Simulation summary

At the PET-OMat-S+D3(BJ) (machine-learned potential) level, ordered Hf$_{0.5}$Zr$_{0.5}$O$_{2}$ (space group P$\bar{4}$m2) (biaxially strained by +1.5% in the (001) plane) shows an average volume per atom of 11.4 Å^3/atom.